Simulation summary

[DFT-r2SCAN] orthorhombic CuGaSTe in No. 24: mean electron effective mass = 0.12 m_e
[DFT-r2SCAN] Cs5AuO2Se in P4/mmm: mean electron effective mass = 1.01 m_e
[DFT-PBEsol] tetragonal Cs₂MoOCl₅ in No. 107: mean electron effective mass = 1.81 m_e
[GAM] tetragonal Pb₃SnSeTe₃ in No. 123 (remark: doubtful: the gap is so narrow that the bands may be inverted): mean electron effective mass = 0.16 m_e
[mBEEF] monoclinic Ac₄N₂TeSeI₂ in No. 8: mean electron effective mass = 0.45 m_e
[r2SCAN+D3(BJ)] ScSb3Se4Te2 in Pm: mean electron effective mass = 0.57 m_e
[r2SCAN+rVV10+SOC] rhombohedral CsTlBr₂ in No. 166: mean electron effective mass = 0.49 m_e
[r2SCAN-L] tetragonal BeMgCd₂Se₄ in No. 111: mean electron effective mass = 0.17 m_e